Formula	Space group	Functional	Result	lab value
PtS2	R-3m	r2SCAN+rVV10	density 7.23 g/cm³; ΔE vs. competing phases 9 meV/atom; cohesive energy (E_coh) 4.53 eV atom⁻¹	PtS2 (P-3m1): density = 7.85 g/cm³ (300 K), cohesive energy = 4.25 eV per atom (heats of formation)
ZrSnSi2Se6	R3	HSE06	calculated E_g^dir 1.88 eV	-
orthorhombic CrNdGeO5	No. 55	r2SCAN	modulus of rigidity (G) 87 GPa; Young's modulus of elasticity 225 GPa	-
α-Ti	No. 194	r2SCAN	bulk modulus B 118 GPa	bulk modulus = 108.4 GPa (α (hcp), 293 K)